DFT results

Within r²SCAN+rVV10, a neutral Ge atom on Si's site in 4H-SiC(000-1) surface covered with H atoms (simulation cell of area 0.98 nm²) is found to have a mean length of the Ge atom's bonds to the host (in the second atomic layer) of 1.95 Å, a mean length of the Ge atom's bonds to the host (in the fourth atomic layer) of 1.95 Å and a mean length of the Ge atom's bonds to the host (in the sixth atomic layer) of 1.95 Å.

A neutral Ge atom on Si's site in Cl-covered Si(001)-2×1 (2.36 nm² cell) was studied in r²SCAN+rVV10, where its average Ge–host bond length for Ge in the sixth atomic layer equals 2.39 Å and its mean length of the Ge atom's bonds to the host (in the ninth atomic layer) equals 2.39 Å.

Within r²SCAN+rVV10, the reaction Ge (adatom) + In (top layer) → Ge (top layer) + In (adatom) (incorporation of an adatom) on clean (10-10) surface of InN (surface supercell of 1.61 nm²) (remark: includes a rearrangement of the surface) is found to have a mean length of the bonds between the germanium adatom and neighbouring substrate atoms of 2.33 Å and a bond length averaged over the top-layer Ge atom's bonds to the host lattice of 2.24 Å.